Simulation summary

r2SCAN predicts that tetragonal Rb₃Pa₂H₂O₅ (I4/mmm, #139) has a states at Fermi level with spin-orbit coupling of 0.83 per eV per atom. r2SCAN predicts that MgTaFe4 (F-43m) has a states at Fermi level with spin-orbit coupling of 0.40 per eV per atom and a cohesive energy with spin-orbit coupling of 4.58 eV/atom. r2SCAN predicts that CaAuGe (Pnma) has a states at Fermi level with spin-orbit coupling of 0.24 per eV per atom. r2SCAN gives orthorhombic Y-Rh-Pt compound Y₂RhPt₅ (Pbam, #55) a states at Fermi level with spin-orbit coupling of 0.89 per eV per atom and a cohesive energy with spin-orbit coupling of 5.83 eV/atom. r2SCAN predicts that orthorhombic V-W-Cr compound V₅WCr₆ (Cmmm, #65) has a states at Fermi level with spin-orbit coupling of 0.83 per eV per atom and a cohesive energy with spin-orbit coupling of 4.27 eV/atom. r2SCAN predicts that orthorhombic cesium lithium americium oxide CsLiAmO₃ (Cmcm, #63) has a states at Fermi level with spin-orbit coupling of 0.31 per eV per atom. r2SCAN gives hexagonal Hf-Ir-Al compound Hf₂Ir₃Al (P6₃/mmc, #194) a states at Fermi level with spin-orbit coupling of 0.67 per eV per atom and a cohesive energy with spin-orbit coupling of 6.78 eV/atom. r2SCAN gives HfTiC (C2/m) a states at Fermi level with spin-orbit coupling of 0.56 per eV per atom and a cohesive energy with spin-orbit coupling of 6.79 eV/atom. r2SCAN gives orthorhombic ordered Cu₂Te₂.₅Se₀.₅ (Pmmn, #59) a states at Fermi level with spin-orbit coupling of 0.55 per eV per atom. r2SCAN gives tetragonal Ag-In-Sn compound Ag₁₅InSn₄ (P4/mmm, #123) a states at Fermi level with spin-orbit coupling of 0.31 per eV per atom. r2SCAN gives tetragonal Y-Ni-Pt compound YNiPt₂ (P4/mmm, #123) a states at Fermi level with spin-orbit coupling of 0.66 per eV per atom and a cohesive energy with spin-orbit coupling of 5.52 eV/atom. r2SCAN predicts that tetragonal Y-Ni-Ga-Sn compound Y₂Ni₄GaSn₃ (P-4m2, #115) has a states at Fermi level with spin-orbit coupling of 0.59 per eV per atom. r2SCAN+rVV10 predicts that orthorhombic cesium platinum uranium selenide CsPtUSe₃ (Cmcm, #63) has a states at Fermi level with spin-orbit coupling of 0.45 per eV per atom. r2SCAN predicts that monoclinic Ti-Pt-Cu compound Ti₆Pt₅Cu (C2/m, #12) has a states at Fermi level with spin-orbit coupling of 0.66 per eV per atom and a cohesive energy with spin-orbit coupling of 5.63 eV/atom. r2SCAN predicts that tetragonal strontium rhodium palladium antimonide SrRhPdSb₂ (P4/nmm, #129) has a states at Fermi level with spin-orbit coupling of 0.54 per eV per atom. r2SCAN+rVV10 predicts that hexagonal cesium ytterbium sulfide CsYbS₂ (P6₃/mmc, #194) has a states at Fermi level with spin-orbit coupling of 0.47 per eV per atom. r2SCAN predicts that triclinic Pd-Ag-Au compound Pd₂Ag₉Au (P-1, #2) has a states at Fermi level with spin-orbit coupling of 0.29 per eV per atom. r2SCAN gives NdPtGa (Pnma) a states at Fermi level with spin-orbit coupling of 0.52 per eV per atom. r2SCAN gives monoclinic uranium chromium phosphide UCr₅P₃ (P2₁/m, #11) a states at Fermi level with spin-orbit coupling of 0.54 per eV per atom. r2SCAN gives orthorhombic Y-Pt compound Y₃Pt (Cmcm, #63) a states at Fermi level with spin-orbit coupling of 0.99 per eV per atom and a cohesive energy with spin-orbit coupling of 5.06 eV/atom. r2SCAN predicts that tetragonal scandium ruthenium gold carbide Sc₂RuAuC (P4/mmm, #123) has a states at Fermi level with spin-orbit coupling of 0.57 per eV per atom. r2SCAN predicts that orthorhombic ordered Nb₂W₀.₅Mo₀.₅ (Cmmm, #65) has a states at Fermi level with spin-orbit coupling of 0.88 per eV per atom. r2SCAN gives monoclinic La-Ir-Pd compound La₆IrPd₃ (P2₁/c, #14) a states at Fermi level with spin-orbit coupling of 0.84 per eV per atom. r2SCAN predicts that tetragonal La-Mg-Pt compound La₂MgPt₂ (P4/mbm, #127) has a states at Fermi level with spin-orbit coupling of 0.67 per eV per atom and a cohesive energy with spin-orbit coupling of 4.96 eV/atom. r2SCAN predicts that orthorhombic Ba-Cu-Au compound Ba₃CuAu₃ (Imm2, #44) has a states at Fermi level with spin-orbit coupling of 0.60 per eV per atom. r2SCAN gives monoclinic rubidium barium osmium oxide RbBa₂OsO₆ (P2₁/c, #14) a states at Fermi level with spin-orbit coupling of 0.22 per eV per atom. r2SCAN gives orthorhombic Hf-Ni-Cu compound Hf₂Ni₂Cu (Immm, #71) a states at Fermi level with spin-orbit coupling of 0.67 per eV per atom and a cohesive energy with spin-orbit coupling of 5.39 eV/atom. r2SCAN predicts that tetragonal Ta-Ni-Al compound TaNi₁₄Al (P4/mmm, #123) has a states at Fermi level with spin-orbit coupling of 1.03 per eV per atom and a cohesive energy with spin-orbit coupling of 4.85 eV/atom. r2SCAN predicts that tetragonal Cu-Au-Zn compound Cu₄Au₄Zn (I4/mmm, #139) has a states at Fermi level with spin-orbit coupling of 0.28 per eV per atom. r2SCAN gives monoclinic Pt-Cu-Sn compound Pt₃CuSn (C2/c, #15) a states at Fermi level with spin-orbit coupling of 0.38 per eV per atom. r2SCAN+rVV10 gives monoclinic copper manganese tin telluride CuMnSnTe₃ (P2₁/m, #11) a states at Fermi level with spin-orbit coupling of 0.31 per eV per atom. r2SCAN gives tetragonal Hf-Zr-Bi compound HfZrBi (P4/nmm, #129) a states at Fermi level with spin-orbit coupling of 0.69 per eV per atom.